Calculations on NaPtCu in No. 74 with r²SCAN yield an energy of formation of -0.3 eV per atom.
Calculations on Nb3N in No. 62 with r²SCAN yield an energy of formation of -0.7 eV per atom.
With r²SCAN, we obtain for ZrTa2PbC2 in No. 164 an energy of formation of -0.6 eV per atom.
With r²SCAN, we obtain for Zn8Be24PdTe31 in No. 160 an energy of formation of -0.4 eV per atom.
With PBEsol, we obtain for SrCu2Si2 in No. 139 an energy of formation of -0.4 eV per atom.
With r²SCAN, we obtain for PtGaGe in No. 216 an energy of formation of -0.5 eV per atom.
With HSEsol, we obtain for LiCaAlN2 in P2/m an energy of formation of -1.1 eV per atom.
Calculations on Cs8TaNbAs2S6 in No. 1 with HSE06+D3 yield an energy of formation of -1.2 eV per atom.
With r2SCAN+rVV10, we obtain for SrLu2S4 in No. 62 an energy of formation of -2.4 eV per atom.
Calculations on Mo2Al3Si in No. 151 with r²SCAN yield an energy of formation of -0.3 eV per atom.
With r2SCAN+rVV10, we obtain for K2CaMg5Sn4Sb6O30 in No. 143 an energy of formation of -2.1 eV per atom.
Calculations on Li4GaAl3O8 in C2 with r²SCAN yield an energy of formation of -2.8 eV per atom.
Calculations on Sr16Cr7W8SbO48 in No. 1 with r2SCAN+U yield an energy of formation of -2.7 eV per atom.
Calculations on Cs2Mo6Se3S3 in No. 174 with r2SCAN+rVV10 yield an energy of formation of -0.9 eV per atom.
Calculations on Li16Zn8Al16Se39 in No. 1 with r2SCAN+rVV10 yield an energy of formation of -1.1 eV per atom.
With r2SCAN+rVV10, we obtain for NaSn2O3(OH)3 in No. 8 an energy of formation of -1.6 eV per atom.